Simulation summary

Crystal & Case & Theory & Remark & Standard free energy change ΔG° at 25 °C [kJ mol⁻¹] \\
\hline
aqueous conversion of [SrCl(H2O)7]⁺ (square antiprismatic, singlet) to [SrCl(H2O)6]⁺ (pentagonal bipyramidal, singlet) & balanced by liquid water & PBE0-D3(BJ)/SMD//B3LYP-D4 with no outer waters & not checked against measurements & -0.4 \\